DFT results

Zr2InAl [No. 123] was studied in HISS, where its mean atomic volume equals 20.5 A^3/atom. Within PBEsol, ZnC4H4S4 [No. 5] (remark: doubtful) is found to have a harmonic mean of the directional hole effective masses of 2.435 m_0. VPtS3Se [P3m1] was studied in rVV10, where its calculated bandgap energy equals 0.00 eV. Sn3PtS4Se2Te2 [P1] was studied in BEEF-vdW (remark: doubtful: it relaxed to a cell whose proportions differ from the given one's by over 8%), where its mean atomic volume equals 27.7 A^3/atom. Within HSE06+D3(BJ), P2Te2S [R-3m] is found to have a bulk modulus of 53 GPa. Sr4Te3 [R-3m] (at 1.5 GPa) was studied in r2SCAN, where its softest optical mode frequency at q = 0 (negative if unstable) equals 41.02 1/cm. RuNiGaSi [No. 47] was studied in PBEsol+DMFT, where its largest paramagnetic-state d-shell local moment at long times equals 0.068 μB, its maximum equal-time d-shell moment equals 1.411 μB and its ratio of the quasiparticle effective mass to the band mass equals 1.162. Within PBEsol, Zr2Si [No. 140] (remark: without LO-TO splitting) is found to have a highest optical phonon frequency at Γ of 340 1/cm. Within HSE06, ThOsH6 [R-3m] (+3% biaxial strain in the (10-10) plane) is found to have a calculated min. direct gap of 3.553 eV. Within HSE06, BaGeAs2O8 [No. 12] ((001) plane strained biaxially by +0.5%) (remark: doubtful: two programs disagree under PBEsol) is found to have an average nearest-neighbor distance ⟨d_NN⟩ of 1.782 Å, a min. As–1NN distance of 1.654 Å and a largest As–ligand distance in the first coordination shell of 1.707 Å. Within HSE06+D3(BJ), W2S3Te [P3m1] (-2% uniaxial strain along [11-20]) is found to have a calculated bandgap energy of 1.03 eV. Within HSE06, Ba2SrW2O9 [R-3m] is found to have a calculated min. direct gap of 4.147 eV. Within PET-MAD-S 1.6+D3(BJ) (machine-learned potential), SrAl2O4 [No. 227] (remark: without LO-TO splitting) is found to have a highest optical phonon frequency at Γ of 783 1/cm. NiSn [No. 194] was studied in PET-OMat-S (machine-learned potential), where its softest optical mode frequency at q = 0 (negative if unstable) equals 131.0 1/cm. CaAlAsO [No. 186] was studied in r2SCAN, where its lattice parameter along the a axis equals 3.897 Å, its unit cell dimension c equals 11.28 Å, its density equals 3.537 g/cm3 and its average nearest-neighbor distance ⟨d_NN⟩ equals 2.076 Å. Within PBEsol, Cu4TiTe4 [No. 121] (ε_[110] = +1.5%, uniaxial) (remark: without LO-TO splitting) is found to have a highest optical phonon frequency at Γ of 282 1/cm. SiSTe [No. 166] ((0001) biaxial strain, ε_∥ = +1.5%, ε_⊥ = 0) was studied in r2SCAN+D3(BJ), where its average nearest-neighbor distance ⟨d_NN⟩ equals 2.491 Å, its min. Si–1NN distance equals 2.404 Å and its largest Si–ligand distance in the first coordination shell equals 2.404 Å. RbNa2Bi [No. 225] was studied in LDA (remark: doubtful: the gap is so narrow that the bands may be crossed or inverted), where its calculated min. direct gap equals 0.029 eV. NbZnPt2 [No. 123] was studied in r2SCAN+SOC, where its density of states within about 0.4 eV of the Fermi energy equals 0.788 states/eV per atom and its mixing enthalpy with respect to P4/mmm NbPt and P4/mmm ZnPt equals 250.7 meV per atom. Rb3NaLiI5 [Imm2] was studied in HSE06, where its mean atomic volume equals 41.0 A^3/atom. Within PBEsol, PdCuMg2 [No. 123] is found to have an enthalpy of formation of -0.38 eV per atom. CoNi3Ga4Ge4 [No. 121] (ε_[110] = -1.2%, uniaxial) was studied in r2SCAN, where its mean atomic volume equals 14.3 A^3/atom. TiTaGaC [No. 164] ((0001) plane strained biaxially by -1.5%) was studied in r2SCAN+SOC, where its calculated bandgap energy equals 0.00 eV. Pb4At5I3 [Cm] was studied in r2SCAN+rVV10, where its conduction-band effective mass equals 0.26 m_0.